crystal  space group  system  theory  remark  result
Ni<sub>6</sub>In<sub>2</sub>SnSb  #3  Pb<sub>In</sub> center (site 2 of 2), sublattice concentration 1/6  rev-vdW-DF2  doubtful: it includes the strain energy of another functional's geometry  substitution energy 0.7 eV
WMo<sub>3</sub>S<sub>4</sub>Te<sub>4</sub>  #25  -  evGW0@r²SCAN  -  computed widest band gap in the vicinity of the Fermi level 1.157 eV; computed ε(lowest unoccupied) − ε(highest occupied) 1.157 eV
K<sub>2</sub>N<sub>2</sub>O<sub>5</sub>  #1  V<sub>O</sub><sup>0</sup> center (site 5 of 5), 54 atoms per supercell, pure elements as reference  HSE06  doubtful: it includes the strain energy of another functional's geometry  formation enthalpy 2.5 eV
Hg<sub>3</sub>Te<sub>2</sub>Se  #6  -  r2SCAN  -  E<sub>mix</sub> (ref. HgSe and HgTe, both R3m) 8.376 meV per atom
UCu<sub>2</sub>P<sub>2</sub>(11-20) surface  #164  film thickness 3.8 Å  PBEsol+D3(BJ)-ATM  -  near-Fermi-level density of states (DOS, window half-width ≈ 0.2 eV) 1.367 states/eV per atom; spin polarization around the Fermi energy 93.55 %; largest local spin magnetic moment μ<sub>spin</sub> 1.849 μ_B
Ba2PdAg3Sb4  P-4m2  neutral Ba vacancy, 30-atom cell  r2SCAN  -  near-Fermi-level density of states (DOS, window half-width ≈ 0.4 eV) 0.442 states/eV per atom
ordered Hg<sub>0.5</sub>Zn<sub>0.5</sub>Se  #115  V<sub>Se</sub><sup>0</sup> center, 32 atoms per supercell, pure elements as reference  r2SCAN  -  formation enthalpy 1.8 eV
Hf<sub>2</sub>Sn<sub>2</sub>S<sub>3</sub>Se<sub>5</sub>  #156  Br<sub>Se</sub> center (site 3 of 5), sublattice concentration 1/15  DD-PBE0  doubtful  computed widest band gap in the vicinity of the Fermi level 0.604 eV; net spin magnetization integrated over the cell 0.500 μ_B; largest local spin magnetic moment μ<sub>spin</sub> 0.106 μ_B